Simulation summary

WMoIrCo (Pmmm), +2.4% biaxial strain in the (001) plane
functional: PBEsol
volume: 14.1 Å³ per atom